With HSE06, we obtain for one Cl atom replacing one O atom in amorphous In-Zn oxide (In:Zn atomic ratio 1:5) (mean over sites, E<sub>F</sub> = E<sub>CBM</sub>, vs. ½Cl<sub>2</sub> and ½O<sub>2</sub>) (remark: a learned potential made the glass; not checked against measurements; some sites trap no further electrons) an energy of formation for charge state +1 of 1.08 eV.
Calculations on interstitial H near the interface of SiO2 on Si(111) (3.4 Å into the amorphous SiO2 from interface 1, bonded to 1 O at charge +1, bonded to 1 Si at charge -1, Fermi level at the VBM of Si, against H2 molecules) with HISS (remark: one site in one model; includes a wider rearrangement of the stack; its rebonding leaves an atom further out short of a bond; not checked against measurements) yield a formation energy for a defect charge of -1 of 3.08 eV.
Calculations on H substituting for O (H_O) in amorphous In<sub>2</sub>O<sub>3</sub> simulated with 150-atom cells (mean over sites, E<sub>F</sub> = E<sub>CBM</sub>, vs. ½O<sub>2</sub> and ½H<sub>2</sub>) with r2SCAN (remark: a learned potential made the glass; not checked against measurements) yield an energy of formation for charge state +1 of 2.37 eV.
With optB88-vdW//rev-vdW-DF2, we obtain for Hf(cyclo[CCHCHCHCH])(CH3)2Cp adsorbed on Hf/N-terminated HfN(100) (remark: the same calculation in rev-vdW-DF2 missed its lab check) a ΔE<sub>f</sub> (vs. Hf(s), CH<sub>4</sub>(g), H<sub>2</sub>(g)) of 8.07 eV.